First-principles data

Compound & Case & Theory & Remark & ¹⁷O quadrupolar coupling constant C_Q [MHz] & EFG tensor asymmetry \\
\hline
InGaZnO4 (amorphous) & O atom (bonded to 1 In, 1 Ga and 1 Zn at 1.84 to 2.12 Å), quenched structure 6, no defects & r2SCAN & such values missed their lab check; a learned potential made the glass & 3.96 & 0.82 \\